DFT results

orthorhombic MoGe2, element: Ge / PBEsol, harmonic / root-mean-square displacement of Ge along one axis at 298 K by PBEsol 0.063 Å